First-principles data

Compound & Symmetry & Functional & Mean distance from the Ge site to its 4 nearest neighbours [Å] \\
\hline
monoclinic CCl$_{3}$F$_{3}$Ge & C2/m & r2SCAN+D3(BJ) & 2.089 \\
MgBePbGeAs4 & C2 & HSE & 2.465 \\
GeTe2 & P21/c & r2SCAN+D3(BJ) & 2.606 \\
Ag2ZnGeSe2Te2 & C2 & r²SCAN & 2.515 \\